Calculated properties

Task: estimate the hybrid DFT (HSE06) result for Sb2O5 (space group P21/c) (-0.8% biaxial strain in the (100) plane).
Answer: calculated minimum direct energy gap 1.978 eV